Simulation summary

compound & case & functional & remark & segregation energy relative to an interstitial site in bulk Mo (negative = favorable segregation) [eV] \\
\hline
O impurity at the Σ9 (221)[1$\bar{1}$0] symmetric tilt grain boundary in body-centered cubic Mo & most stable interstitial site, one solute atom per 0.89 nm² & r²SCAN & this method missed its lab check & -2.85 \\